DFT results

Within r²SCAN+rVV10, Rb3TlS3 (space group C2/m) is found to have a formation energy per atom of -1.06 eV per atom.
Ca2CrN2 (space group #12) was studied in DFT (r2SCAN), where its formation energy per atom equals -0.90 eV per atom.
Mn2Co3Zn (space group Cmmm) was studied in DFT (r2SCAN), where its formation energy per atom equals -0.05 eV per atom.
Within r²SCAN+U+rVV10, KMgMoCl6 (space group #163) is found to have a formation energy per atom of -1.81 eV per atom.
GaTa4Te4Se4 (space group #216) was studied in r²SCAN+rVV10, where its formation energy per atom equals -0.68 eV per atom.
PuBrCl2 (space group Cc) was studied in r²SCAN+U, where its formation energy per atom equals -2.25 eV per atom.
Within DFT (r2SCAN), CaNi2Al3 (space group P6/mmm) is found to have a formation energy per atom of -0.54 eV per atom.
Co5PtAl6 (space group #65) was studied in DFT (r2SCAN), where its formation energy per atom equals -0.63 eV per atom.
Within DFT (r2SCAN), Hf6PtSn2 (space group #189) is found to have a formation energy per atom of -0.56 eV per atom.
Within r²SCAN+U, BiMnCr2O8 (space group Cmmm) is found to have a formation energy per atom of -1.73 eV per atom.
BiGa2Te4 (space group #87) was studied in r²SCAN+rVV10, where its formation energy per atom equals -0.27 eV per atom.
Within DFT (r2SCAN), KAuH2 (space group #62) is found to have a formation energy per atom of -0.29 eV per atom.
Within r²SCAN+U, Ce2InBr8 (space group #12) is found to have a formation energy per atom of -1.79 eV per atom.
Within DFT (r2SCAN), La5Ag5Zn2 (space group #12) is found to have a formation energy per atom of -0.26 eV per atom.
LaAcTh2As4 (space group P2/m) was studied in r²SCAN+rVV10, where its formation energy per atom equals -1.72 eV per atom.
La2Pd5Al3 (space group #72) was studied in DFT (r2SCAN), where its formation energy per atom equals -0.86 eV per atom.